First-principles data

| formula | symmetry | theory | result |
|---|---|---|---|
| K2WO2(P2O7) | C2/c | DFT (r2SCAN) | electron density of states mass 19 m_e; effective density of conduction states at 300 K 2.2e+21 per cm³; distance to the next conduction band 0.00 eV; hole density of states mass 20 m_e; effective density of valence states at 300 K 2.3e+21 per cm³; distance to the next valence band 0.00 eV |
| Ni1 Pd6 Ti2 | Fmmm | DFT (r2SCAN) | permittivity at 633 nm (ε1) 2.8; permittivity at 633 nm (ε2) 29 |
| Al1 C1 Ta1 Ti1 | P-3m1 | DFT (r2SCAN) | electrons per atom (filled shells, C 2p) 3.3; band centre from the Fermi level (filled shells, C 2p) -4.24 eV |
| Ru$_4$H$_3$BC$_{12}$O$_{12}$ | Cm | r2SCAN+rVV10 | electrons per atom (filled shells, C 2p) 2.1; band centre from the valence band top (filled shells, C 2p) -5.85 eV; electrons per atom (filled shells, O 2p) 4.4; band centre from the valence band top (filled shells, O 2p) -6.05 eV |
| Ba3 Zn11 | Immm | DFT (r2SCAN) | electrons per atom (filled shells, Ba 5p) 6.0; band centre from the Fermi level (filled shells, Ba 5p) -13.98 eV; electrons per atom (filled shells, Zn 3d) 10; band centre from the Fermi level (filled shells, Zn 3d) -7.44 eV |
| Ba2Pt4BiSb3 | P-4m2 | r2SCAN+rVV10 | colour CIELAB (L*) 75; colour CIELAB (a*) 1; colour CIELAB (b*) 14; colour CIELAB (C*) 14 |
| Sc2Ga2Al3 | C2/m | DFT (r2SCAN) | colour CIELAB (L*) 79; colour CIELAB (a*) -1; colour CIELAB (b*) 1; colour CIELAB (C*) 1 |
| Nd2 Te6 Tl3 Y1 | C2/m | r2SCAN+rVV10 | volume 35 Å³/atom |
| C$_9$H$_{11}$FN$_6$O$_2$ | P-1 | r2SCAN+rVV10 shifted to the HSE06 gap | refractive index at 589 nm (at 43° from a) 1.47; refractive index at 589 nm (at 15° from c) 1.84; refractive index at 589 nm (at 38° from b) 2.02 |
| In2 Pd1 Y5 | Pbam | DFT (r2SCAN) | field gradient Vzz (Pd) -9.49 ×10²¹ V/m²; field gradient's asymmetry (Pd) 0.49; quadrupole coupling size (Pd) 152 MHz; highest NQR line (Pd) 43.6 MHz; field gradient Vzz (In) 10.8 ×10²¹ V/m²; field gradient's asymmetry (In) 0.16 |
| C$_{22}$H$_{26}$O$_6$S | Amm2 | r2SCAN+rVV10 shifted to the HSE06 gap | onset of direct absorption at 1 per μm 3.95 eV; theoretical onset above band gap 0.13 eV; onset of direct absorption at 10 per μm 3.95 eV; direct absorption at 589 nm 0.00 per μm; efficiency of an ideal solar cell 0.5 μm thick by direct absorption 0.0 % |
| As1 Mg2 Mn1 O6 | P1 | r2SCAN+U | electrons per atom (filled shells, Mn 3d) 4.9; band centre from the valence band top (filled shells, Mn 3d) -3.51 eV; electrons per atom (filled shells, As 4s) 0.6; band centre from the valence band top (filled shells, As 4s) -9.91 eV; electrons per atom (filled shells, As 4p) 1.1; band centre from the valence band top (filled shells, As 4p) -6.11 eV |